monoclinic HfO2 (P21/c, no. 14), defect pair of carbon on the oxygen site and a missing oxygen atom, lowest formation energy configuration for each q | HSE06 (remark: not checked against measurements) | relaxation volume (charge -1, Fermi level at the valence band top): 4.7 Å³ | relaxation volume (charge -1, Fermi level at the conduction band bottom): 4.7 Å³